First-principles data

- Ga6IrCo (space group #31): PBE (remark: doubtful: it includes the strain energy of another functional's geometry) mixing energy relative to IrGa3 and CoGa3 in the P42/mnm structure -5.662 meV atom⁻¹